W-Mo-Al compound W₄MoAl (P4/mmm) by DFT-PBEsol -> lowest optical phonon at the zone centre (negative if imaginary) 68.32 cm⁻¹, resistivity from phonons at 300 K (in the basal plane) 65.72 μΩ cm, resistivity from phonons at 300 K (along c) 148.1 μΩ cm, electron-phonon coupling constant λ 1.063, electrons' mean free path at 300 K 1.693 nm
CsLuO₂ (cesium lutetium oxide) (P6₃/mmc) by DFT-PBEsol -> lowest optical phonon at the zone centre (negative if imaginary) 34.81 cm⁻¹, mean electronic relative permittivity 4.363, long-wavelength refractive index (mean over directions) 2.089, birefringence (extraordinary less ordinary index) -0.049
RuPdP (ruthenium palladium phosphide) (F4̄3m) by SOGGA -> lowest optical phonon at the zone centre (negative if imaginary) 247.6 cm⁻¹
Nb-Au-Al compound NbAuAl (P6₃/mmc) by DFT-PBEsol -> lowest optical phonon at the zone centre (negative if imaginary) 70.50 cm⁻¹, resistivity from phonons at 300 K (in the basal plane) 62.94 μΩ cm, resistivity from phonons at 300 K (along c) 43.65 μΩ cm, electron-phonon coupling constant λ 0.488, electrons' mean free path at 300 K 3.308 nm
Hg2 Mg2 Se3 Te1 (R3m), on the lattice of Cd2Hg2Se3Te by PET-OMAD-S (machine-learned potential) -> lowest optical phonon at the zone centre (negative if imaginary) 19.02 cm⁻¹
Ca₂NCl (calcium nitride chloride) (P6₃/mmc) by DFT-PBEsol -> lowest optical phonon at the zone centre (negative if imaginary) 64.69 cm⁻¹, mean lattice thermal conductivity at 300 K 6.698 W/(m K), lattice thermal conductivity across the c axis at 300 K 8.274 W/(m K), lattice thermal conductivity along the c axis at 300 K 3.545 W/(m K), mean lattice thermal conductivity at 300 K with a single isotope of each element 6.948 W/(m K)
InAl3P4 (Amm2), at 1.5 GPa by DFT-PBEsol -> lowest optical phonon at the zone centre (negative if imaginary) 62.23 cm⁻¹, mean lattice thermal conductivity at 300 K 29.33 W/(m K), mean lattice thermal conductivity at 300 K with a single isotope of each element 29.39 W/(m K)
NbMo2Ir (Ama2) by DFT-PBEsol -> lowest optical phonon at the zone centre (negative if imaginary) 71.23 cm⁻¹